HSE06 hybrid DFT gives W on Ga's site with added H near the interface of amorphous SiO2 on amorphous InGaZnO4 (2.7 Å into the amorphous InGaZnO4 from interface 1) (remark: one site in one model) a net spin magnetic moment in charge state +2 of 0.00 μ_B.
HSE06 hybrid DFT gives an O vacancy near the SiO2/4H-SiC(11-20) interface (distance to interface 2 = 1.7 Å, in a-SiO2, Si coordination number 2) (remark: one site in one model; the carrier is trapped on other atoms nearby; the defect moves or rebonds away from this site) a net spin magnetic moment in charge state -2 of 0.00 μ_B and a smallest Si-Si interatomic distance across the vacant site (charge state -2) of 2.50 Å.
HSE06 hybrid DFT gives W on Ga's site with added H near the interface of amorphous Al2O3 on amorphous InGaZnO4 (6.7 Å into the amorphous InGaZnO4 from interface 1) (remark: one site in one model) a net spin magnetic moment in charge state +4 of 0.00 μ_B.
HSE06 hybrid DFT gives Rh on Mo's site in free-standing monolayer 2H-MoS2 (remark: such sites, shapes and spins missed their lab check) a net spin magnetic moment (q = +2) of 1 μ_B, a d_min(Rh–S) in charge state +2 of 2.33 Å, a Rh Bader charge, charge state +2 of 0.35 e, a net spin magnetic moment (q = +1) of 0.0 μ_B, a d_min(Rh–S) in charge state +1 of 2.31 Å and a Rh Bader charge, charge state +1 of 0.35 e.